Simulation summary

A surface Mo atom (bonded to 10 Mo, and to Cl and B of the adsorbate; 0.1 Å above the adsorbate-free surface's top heavy atom; one of 3 alike) beside intact adsorbed BCl3 on bare Mo(110) surface (0.89 nm⁻² coverage) was studied in r2SCAN on r2SCAN+rVV10 geometries (remark: at best metastable, as a reacted form is lower), where its net Bader charge of the molybdenum atom in the ground state equals 0.21 e, its Mo Bader charge (core-hole state, incl. hole charge) equals -0.23 e and its range of initial-state Mo 3d5/2 core-level shifts among like atoms (max − min) equals 0.16 eV.